amorphous GeSe, reaction Ge-Se + H2 → Ge-H + H-Se of one molecule with one Ge-Se bond, at one 2.52 Å bond picked as typical, with the attacked Ge bonded to 3 Se, and the leaving Se to 2 Ge at an angle of 109° to the bond, at the transition state
functional: r2SCAN+rVV10
remark: a learned potential made the glass; the attacked bond doesn't fully break
net atomic charge on the attacked Ge (Bader): 0.75 e
partial charge (Bader) on the leaving Se: -0.46 e
AIM charge on the attacking hydrogen atom from the reactant molecule: -0.30 e
Bader charge q(H) of the transferred atom: 0.10 e